First-principles data

formula, symmetry, case, method, result
S₂Sc₂Se, "I4̄m2, no. 119", -, SevenNet-0 (machine-learned potential), mean atomic volume 24.4 Å³ per atom
InGaAlP3, Cm, +0.8% biaxial strain in the (100) plane, rev-vdW-DF2, electron effective mass 0.12 m_0